With r2SCAN+rVV10, we obtain for wurtzite ZnO alloyed with Na and Ga at 8.33% and 8.33% of the cation sites, respectively (zero pressure, single Zn40Na4Ga4O48 SQS realization, uniform (no nucleation or domain walls) switching through the layered hexagonal structure) (remark: not checked against measurements) an energy barrier for polarization reversal of 69.6 meV per formula unit, a ΔE(reversed − initial), same dopant site occupancy of 3.9 meV per formula unit and a ferroelectric polarization P_s along c, half of the total reversal 2P_s of 83.6 μC cm⁻².
With r2SCAN+rVV10, we obtain for Si2H6/Si0.5Ge0.5(100) with OH bonded to the dimer Si and H bonded to the dimer Ge, alternating from side to side along the row (molecular adsorption, coverage 0.82 nm⁻²) (remark: one random arrangement of the alloy; at best metastable, as a reacted form is lower in r2SCAN+rVV10) an adsorbate-induced shift of the vacuum level of 0.15 eV.
With PBEsol on r2SCAN geometries, we obtain for the point defect Zr_Ta in tantalum nitride (Ta2N) (#162) (Δμ_i ≤ 0 and vacancy E_f ≥ 0 as the only bounds on the rich limits, no limits from other compounds) (remark: not checked against measurements) a Zr impurity formation energy in the Ta-rich limit, referenced to bulk Zr of -0.59 eV and a Zr impurity formation energy in the N-rich limit, referenced to bulk Zr of -2.18 eV.
With r2SCAN meta-GGA, we obtain for interstitial chlorine diffusion in titanium silicide (TiSi2) (#63) (Cl kick-out mechanism on the Si sublattice, rate-limiting saddle for three-dimensional diffusion, 3 Si and 4 Ti around Cl, host Si relaxed off-site) a shortest Cl-Si interatomic distance of 2.27 Å, a shortest Cl-Ti interatomic distance of 2.30 Å, a d(Cl–V_Si) with the vacancy at the nearest ideal Si site of 0.87 Å and a jump length λ of the chlorine atom of 1.55 Å.
Calculations on a shorted capacitor of wurtzite Al0.67Sc0.33N (0001) between Ti-ended TiN(111) electrodes (8 cation planes thick, ordered alloy with zigzag chains of the rarer cation, rock-salt TiN strained to fit the film, single domain, with In in place of all the outermost cations at its top interface, polarized toward the top interface, planes counted from the interface that the polarization points away from) with r2SCAN+rVV10 (remark: not checked against measurements; the electrode is strained by up to 5.6%; an interface reacted) yield a plane-resolved DOS at E = E_F in cation plane no. 1 of 0.064 per eV per cation, a plane-resolved DOS at E = E_F in cation plane no. 2 of 0.0082 per eV per cation, a plane-resolved DOS at E = E_F in cation plane no. 3 of 0.00095 per eV per cation, a plane-resolved DOS at E = E_F in cation plane no. 4 of 0.00018 per eV per cation, a plane-resolved DOS at E = E_F in cation plane no. 5 of 0.00056 per eV per cation and a plane-resolved DOS at E = E_F in cation plane no. 6 of 0.0037 per eV per cation.
Calculations on an N atom (in C6H17HfN3; bonded to 2 C and Hf; one of 2 alike) of reacted Hf(NMe2)4 (split into C6H17HfN3 (on N and Si), H (on N) and C2H6N (on Si)) on bare (10-10) β-Si3N4 (adsorption density 0.76 nm⁻²) with r2SCAN+rVV10 (remark: other products may be lower) yield a bonded N–C distance of 1.45 Å, a bonded N–Hf distance of 2.01 Å and a z coordinate relative to the highest non-hydrogen atom of the slab without adsorbate of 2.3 Å.
Calculations on the point defect Co_Mo in molybdenum silicide (Mo3Si) (#223) (Δμ_i ≤ 0 and vacancy E_f ≥ 0 as the only bounds on the rich limits, no limits from other compounds) with PBEsol on r2SCAN geometries (remark: not checked against measurements) yield a Co impurity formation energy in the Mo-rich limit, referenced to bulk Co of 1.11 eV and a Co impurity formation energy in the Si-rich limit, referenced to bulk Co of 0.62 eV.
With DFT (PBEsol), we obtain for an individual Ga adatom on monolayer graphene (remark: the same calculation in r2SCAN+rVV10 missed its lab check on barriers) an adatom migration barrier for hopping in the most favorable direction of 0.137 eV.
Calculations on wurtzite AlN with Zn on 16.7% of the cation sites and Hf on 16.7% of the cation sites ((0001) film at +1% biaxial strain, one quasi-random Al32Zn8Hf8N48 cell, lowest unconstrained path found for polarization reversal in 48 formula units) with r2SCAN+rVV10 (remark: not checked against measurements) yield an energy barrier for polarization reversal of 70.5 meV per formula unit.
With r2SCAN ΔSCF on r2SCAN+rVV10 geometries, we obtain for a C atom (in CH3In; bonded to 3 H and In) of reacted InMe3 (split into CH3In (on Si) and 2 × CH3 (on Si)) on (2×2) adatom and rest-atom reconstruction of bare Si(111) (adsorption density 0.65 nm⁻²) (remark: its lab check passed, but had no case like this; the real surface's full reconstruction is left out; other products may be lower) an E_B(C 1s) (adsorbate-free surface E_vac = 0, calibrated to one experimental line) of 288.12 eV.
With r2SCAN meta-GGA, we obtain for an O atom (bonded to 1 In, 2 Ga and 1 Zn; to 1 In, 1 Ga and 1 Zn without the defect; 3.16 Å from the defect) at interstitial H (charge -1; as a hydroxyl; nearest metals Ga at 2.4 Å, Zn at 2.6 Å, In at 2.8 Å, Ga at 3.0 Å and Ga at 3.1 Å) in amorphous multicomponent oxide with In, Ga and Zn cations in a mole ratio of 2:3:1 (remark: such values missed their lab check; a learned potential made the glass; metals trap two of the electrons, and in HSE06 such forms are almost never as stable as charge +1; includes a lasting rearrangement of the glass) a ¹⁷O quadrupole coupling C_Q (eQV_zz/h) of 3.28 MHz and a η_Q of 0.03.
Calculations on randomly placed Zr atoms on Cu sites in Cu (Fm-3m) (5.8 per 100 lattice sites) with DFT (PBEsol) yield a d_min(Zr–Zr) of 2.80 Å, a minimum interatomic distance r_min for Zr-Cu pairs of 2.53 Å and a d_min(Cu–Cu) of 2.34 Å.
Calculations on the band of the S-H stretch of SH bonded to Ge (one mode per cell) on (SH + H)/Ge(100)-(2×1) with one pair on every dimer and all pairs oriented alike along the row (simulation cell of 1.3 nm²) with r2SCAN+rVV10 yield a mean length of the bonds involved in the stretch of 1.344 Å and a Cartesian harmonic force constant k coupling the two atoms along their bond of 25.1 eV/Å².
Calculations on an adsorbed molybdenum cluster of 3 atoms on clean InP(110) (lowest-energy configuration found, surface reaction allowed) with r2SCAN+rVV10 (remark: this method missed its lab check; an atom lies within the surface; the lowest form lies wholly beneath the top layer; it reacts with the surface, and a lower structure may well be missing) yield a binding energy per atom relative to isolated adatoms (positive = bound) of 0.88 eV and an energy per atom relative to the bulk metal of 1.41 eV.
With ωB97X-D3(BJ), we obtain for the pre-reaction complex of the gas-phase protolysis Zn(C2H5)(NH2) + NH3 → Zn(NH2)2 + C2H6 (in the singlet electronic state) a Zn-C bond length (bond that breaks during the reaction) of 1.97 Å, a Mayer bond index of the Zn-C bond that the reaction cleaves of 0.98, a H-N bond length (bond that breaks during the reaction) of 1.01 Å, a Mayer bond index of the H-N bond that the reaction cleaves of 0.98, a Zn–N distance (bond formed in the reaction) of 2.28 Å and a MBO of the Zn–N bond that forms in the reaction of 0.24.
Calculations on the first transition state in the aqueous cleavage of the Zn-O bond of Zn(OH)(H2O)2-OIn(OH)2(H2O) (a cluster model of an oxide of In, Ga, Zn or Sn, such as IGZO or ITO) by HF2⁻ (3 further explicit waters, etchant at 1 mol/L, a path on which the metal first binds the new group; at this point: Zn-F forms) with B3LYP-D4/C-PCM yield an entering group–reaction centre–leaving group angle of 83 °.
With DFT (PBEsol), we obtain for the band of the antisymmetric C-H stretch of CH2 bonded to C and Ir (one mode per cell) at the reacting site after the step ZnEt* → Zn* + Et* (earlier: ZnEt2 dissociates at its bond to Et) on adsorbate-free Ir(111) (simulation cell of 1.0 nm²) (remark: such values missed their lab check in r2SCAN+rVV10; the product may have lower forms) a harmonic normal-mode frequency of 2992 1/cm.
Calculations on the reaction Ga* + 3 F* + DME(g) → Ga vacancy + GaF3(DME)(g) (DME = 1,2-dimethoxyethane) at a top Ga atom (originally bonded to 5 F) on GaF3(01-12), fivefold site (cell area 2.01 nm²) with RPBE//r2SCAN+rVV10 (remark: not checked against measurements) yield an energy change of the overall reaction per etched atom of 1.61 eV.
With r2SCAN+rVV10, we obtain for a zero-bias MIM junction of FE Hf0.5Zr0.5O2(001) (Pca2_1) with Mo(110) on both sides (8 cation planes, ordered alloy, bcc Mo strained to fit the film, single-domain abrupt model, P vs cubic fluorite, P↑ (bottom to top), one added O atom between cation planes 6 and 7 from the bottom, one per 79 Å², zero net charge, planes counted from the interface that P points away from) (remark: not checked against measurements) a local band energy relative to E_F in cation plane 1, with the defect minus without of 0.06 eV, a local band energy relative to E_F in cation plane 2, with the defect minus without of 0.15 eV, a local band energy relative to E_F in cation plane 3, with the defect minus without of 0.23 eV, a local band energy relative to E_F in cation plane 4, with the defect minus without of 0.30 eV, a local band energy relative to E_F in cation plane 5, with the defect minus without of 0.36 eV and a local band energy relative to E_F in cation plane 6, with the defect minus without of 0.41 eV.
Calculations on O interstitial near the interface of SiO2 on both c-plane faces of 4H-SiC (model no. 3) (0.3 Å into the 4H-SiC from interface 1, the Si face, (0001), of 4H-SiC against SiO2, bonded to 2 Si at charge 0, bonded to 2 Si at charge -2) with HSE06 hybrid DFT (remark: one site in one model; the defect moves or rebonds away from this site; its depth differs with its charge; this method missed its lab check) yield an effective correlation energy U_eff at charge state -1 of -0.52 eV.
Calculations on the reaction SiH3N(CH3)2* → N(CH3)2* + SiH3* on Si-terminated TaSi2(10-12) precovered with 3.9 N(CH3)2 per nm² (A = 1.53 nm²) with optB88-vdW//rev-vdW-DF2 (remark: the same calculation in rev-vdW-DF2 missed its lab check on clean surfaces' barriers; the barrier may be far too high, as the path may not begin at the reactant's lowest pose; the layer rearranges into a higher form than its reference, and a lower one may exist; a lower path, on which other bonds change too, may exist) yield a transition-state energy relative to the gas-phase reactant of 0.80 eV.
Calculations on the reaction O-Sn(OMe)3* + H2O → O-Sn(OH)(OMe)2* + MeOH (co-reactant's ligand exchange; following O-H* + Sn(OMe)4 → O-Sn(OMe)3* + MeOH; the grafted Sn is bonded to two O and one OH of the surface) on hydroxyl-terminated β-Ga2O3(010), 5.8 terminal OH and 5.8 bridging OH per nm² (surface supercell of 1.37 nm²) with r2SCAN+rVV10 (remark: not checked against measurements) yield an adsorption energy prior to reaction, negative for binding of -0.72 eV, an energy change on going from the separated reactants to the separated products of -0.03 eV, a reaction energy to the adsorbed product state, referenced to the separated reactants, before desorption of -0.42 eV and an energy required to desorb the gaseous product of 0.39 eV.
With r2SCAN ΔSCF on r2SCAN+rVV10 geometries, we obtain for an N atom (in C11H24N3Zr; bonded to 2 C and Zr) of reacted ZrCp(NMe2)3 (turned into C11H24N3Zr (with H from the slab, on Hf and O)) on hydroxylated monoclinic HfO2(001), with 7.6 bridging OH per nm² (coverage 0.95 per nm²) (remark: not checked against measurements; other products may be lower) a ΔBE N 1s vs. isolated ZrCp(NMe2)3 molecule (N bonded to 2 C and Zr, 3-atom average) of -0.21 eV, an initial-state part of the N 1s shift (relative to N bonded to 2 C and Zr in gaseous ZrCp(NMe2)3, a mean over 3 such atoms) of 0.75 eV and a final-state (screening) part of the N 1s shift (relative to N bonded to 2 C and Zr in gaseous ZrCp(NMe2)3, a mean over 3 such atoms) of -0.96 eV.
Calculations on the Si–N bond-breaking reaction between NH3 and Si(NHSiH3)3-NH2 (silicon nitride in the cluster approximation) under aqueous conditions (associative pathway, 3 additional explicit waters, etchant concentration 1 mol/L) with PBE0-D3(BJ)/SMD//B3LYP-D4 (remark: this method missed its lab check; the change with temperature is unreliable; ωB97M-V's Si-N barriers are far below those from measured etch rates) yield a log10 of the Eyring rate constant per bond (s⁻¹) at 80 °C and 1 M etchant of 0.4.
Calculations on an In atom (with a share of the trapped electrons; neighbours O at 2.16, 2.19, 2.24 and 2.27 Å; nearest metal In at 2.84 Å; 2.75 Å from the defect) at interstitial H (charge -1; as a hydroxyl; nearest metals Zn at 2.5 Å, Zn at 2.6 Å, In at 2.7 Å, In at 2.8 Å and In at 3.1 Å) in amorphous multicomponent oxide with In, Ga and Zn cations in a mole ratio of 1:3:6 with r2SCAN meta-GGA (remark: such values missed their lab check, which had only other elements; a learned potential made the glass; metals trap two of the electrons, and in HSE06 such forms are almost never as stable as charge +1) yield a ¹¹⁵In nuclear quadrupole coupling constant (C_Q) of 322 MHz and a η_Q of 0.78.
With LAK on r2SCAN geometries, we obtain for Zn2SnO4 (P4122) with W on 25% of the Sn sites (3.1×10²¹ cm⁻³) (periodic array of neutral dopants, at the undoped r2SCAN lattice, no spin-orbit coupling) (remark: not checked against measurements; dopant states pin the Fermi level, so the carrier count is an estimate) a W d-band center (minority spin, in the conduction band) relative to the valence band maximum of 5.13 eV, a lowest energy of the minority-spin W d-like level lying in the conduction band, measured from the valence-band maximum of 4.49 eV, a top of the minority-spin W d level in the conduction band above the valence band edge of 5.96 eV, an electron occupancy of the spin-down (minority) W d level in the conduction band of 0.0 % and a W weight of the minority-spin W d level in the CB of 62 %.
With HSE06 hybrid DFT, we obtain for Ga-vacancy defect near the interface of a pseudomorphically strained Al0.25Ga0.75N epilayer on GaN(0001) (4.2 Å into the Al0.25Ga0.75N from interface 1, the Ga face, (0001), of GaN against Al0.25Ga0.75N) (remark: one site in one model; this method missed its lab check) a 0/-1 CTL relative to the GaN VBM of 1.40 eV, a -1/-2 CTL relative to the GaN VBM of 1.76 eV and a -2/-3 CTL relative to the GaN VBM of 2.18 eV.
Calculations on SiClF3* dissociation into SiF3* and Cl* on the Si-terminated (112) surface of tetragonal WSi2 with 9.6 preadsorbed F atoms per nm² (A = 1.24 nm²) with rev-vdW-DF2 (remark: this method missed its lab check on clean surfaces' barriers; the barrier may be too high, as the path starts above the reactants' lowest state; the surface itself rearranges; the layer rearranges into a higher form than its reference, and a lower one may exist; may include a further rebuilding of the surface) yield a transition-state energy relative to the gas-phase reactant of 1.93 eV and a TS energy shift, covered minus clean surface, gas-referenced of 1.70 eV.
With r2SCAN with semicore states, we obtain for an O atom (bonded to 4 In at 2.11 to 2.23 Å) in amorphous ternary oxide containing indium and gallium in a mole ratio of 3 to 1 (defect-free, melt-quenched sample 6) (remark: such values missed their lab check; a learned potential made the glass) a ¹⁷O quadrupole coupling C_Q (eQV_zz/h) of 2.44 MHz.
Calculations on the etch step (*O)2SiF2 + HF(g) + MeOH(g) → (*O)SiF3 + *OH + CH3OH(g) (HF breaking the Si-O back bond, with MeOH as the proton's relay) on low-quartz SiO2 (0001) surface covered with geminal silanols at 9.7 OH groups per nm² (in-plane cell area of 1.44 nm²) with HSE06-D3(BJ)//r2SCAN+rVV10 (remark: not checked against measurements) yield a ΔE_ads of the co-adsorbed reactant pair (negative if favorable) of -1.40 eV, a ΣE(isolated products) − ΣE(isolated reactants) of 0.09 eV, a ΔE on going from isolated reactants to isolated products at the preferred site among those tested of -0.26 eV and an E(adsorbed products) − E(separated reactants) of -0.36 eV.
Calculations on In ad-cluster of 6 atoms on Ag(111) (lowest-energy flat-lying configuration) with r2SCAN+rVV10 yield a smallest In-In separation within the cluster of 3.04 Å, a closest contact with a surface Ag atom of 2.77 Å, an overall charge state of the cluster from Bader charge analysis of 1.07 e, a cluster-projected net spin moment, Hirshfeld scheme of 0.0 μ_B and an adhesion energy relative to the free cluster frozen in its supported geometry (positive = bound) of 8.30 eV.
With r2SCAN + T-matrix and Boltzmann transport, we obtain for Ge on Zn's site in zinc-blende ZnSe (F-43m) (charge +2, no free-carrier scattering, 1e20 defects/cm³) (remark: this method missed its lab check on dopants that give free carriers; the defect's scattering is probably a little low; the change in the bonds probably reaches beyond the atoms calculated) a lattice thermal conductivity (T = 300 K, boundary mean free path Λ_b = 20 nm) of 3.44 W m-1 K-1, a lattice thermal conductivity (T = 300 K, boundary mean free path Λ_b = 100 nm) of 6.61 W m-1 K-1 and a lattice thermal conductivity (T = 300 K, boundary mean free path Λ_b = 1000 nm) of 11.2 W m-1 K-1.